First-principles data

Formula; Case; Method; Remark; Hole barrier Φh (EF to oxide VBM) [eV]
stack of monoclinic HfO2(001) between TaN(001) electrodes; at interface 1; DFT-r2SCAN; "one small model of the interface; the same calculation in HSE06 failed its lab check on electron barriers"; 3.93
a stack of amorphous Al2O3 between W(110) electrodes; interface 1; DFT-PBEsol; "one small model of the interface; the same calculation in HSE06 failed its lab check on electron barriers"; 2.87